Computed values

WTiSi (space group P3m1) was studied in DFT-PBEsol, where its volume equals 15.6 Å³ per atom.
CuPt-ordered GaInSb2 (-1.2% (0001) biaxial strain) was studied in PET-OMat-S (machine-learned potential), where its volume equals 32.7 Å³ per atom.
Within DFT-PBEsol, Mg4NSbI2 (space group I-4m2) is found to have a volume of 23.3 Å³ per atom.
SnNaO3 (space group P4mm) was studied in MS2 (remark: doubtful: the average over energy may be far from the value at the Fermi level itself, and can even change the other way), where its density of states within about 0.2 eV of the Fermi level equals 0.941 states/eV per atom.
Within DFT (r2SCAN), Al4CuRh (space group I422) (remark: doubtful: it includes the strain energy of another functional's geometry) is found to have a formation energy of -0.43 eV per atom.
Sc3InN4 (space group C2/m) (+2.25% biaxial strain in the (001) plane, other dimensions held) was studied in DFT-PBE, where its mean distance to the nearest neighbour equals 2.262 Å, its shortest distance from N to its first shell of neighbours equals 2.230 Å and its longest distance from N to its first shell of neighbours equals 2.391 Å.
Within DFT-PBE, Ga2In3P5 (space group R3m) (uniaxial [11-20] strain of +1.5%) is found to have a computed smallest direct gap of 0.619 eV.
Ni3Zr4As8 (space group P-4m2) was studied in DFT-PBE, where its formation energy equals -0.77 eV per atom.
K2MgNi4Ge3 (space group I4/mmm) was studied in DFT-PBE, where its net magnetic moment equals 0.00 μB per atom.
An isolated sheet of As4SSe5 was studied in DFT-PBE (remark: doubtful), where its hole mass (harmonic mean over directions) equals 0.798 m_e.
Within DFT (r2SCAN), Sb6C5Se5 (space group Cm) is found to have a density of states within about 0.4 eV of the Fermi level of 0.218 states/eV per atom.
W2SSe3 (space group Pmn21) was studied in GFN1-xTB (tight binding), where its hole mass (harmonic mean over directions) equals 0.734 m_e.